Calculated properties

Sr4Mg2Bi3P (Cm) / DFT-r2SCAN / ρ: 5.196 g/cc / average nearest-neighbor distance: 2.976 Å / unit cell dimension a: 17.54 Å / b: 4.689 Å / cell length c: 8.214 Å / angle between the a and c axes of the conventional cell: 90.81 °